Calculated properties

Calculations on RuSi (P63/mmc, no. 194) with DFT (PBEsol) (remark: without LO-TO splitting) yield a highest-frequency Γ mode without LO–TO splitting of 393 cm⁻¹.